We ran vdW-DF2 on the Mo_Hf defect in Hf₃V₂Ge₃ (P6₃/mcm, hexagonal) (1-in-12 replacement) and found that its DOS near E_F (about ±0.4 eV) is 0.651 states/eV per atom.

When Y₂Pt₄InGa (P3̄m1, trigonal) is calculated with r²SCAN, the DOS near E_F (about ±0.4 eV) is 0.465 states/eV per atom.

When Y₆FeSn₂ (P6̄2m, hexagonal) is calculated with r²SCAN (remark: doubtful: it includes the strain energy of another functional's geometry), the formation energy per atom is -0.48 eV/atom.

When a (0 1 0)-oriented surface of monoclinic lanthanum cobalt manganite (d_slab = 5.4 Å) is calculated with HSE06, the maximum site-projected spin moment is 3.334 Bohr magnetons.

We ran N12 on lithium metathiogermanate (Imm2, orthorhombic) and found that its median energy of optical transitions is 6.590 eV.

We ran WC on Ni₃Sn (P6₃/mmc, hexagonal) (remark: doubtful: it includes the strain energy of another functional's geometry) and found that its formation energy per atom is -0.15 eV/atom. In the lab, it shows a formation enthalpy of -99.6 kJ/mol (LT, 298 K, nominal composition Ni0.74Sn0.26, tin solution calorimetry).

When a (001) thin film of ScZrBi (around 8 Å in thickness, indices relative to the ordered structure's axes) is calculated with r²SCAN, the DOS near E_F (about ±0.2 eV) is 0.803 states/eV per atom.

When a (1 1 0)-oriented surface of TaVWSi₆ (Fmm2, orthorhombic) (d_slab = 7.9 Å) is calculated with HSE06, the theoretical energy band gap is 0.00 eV.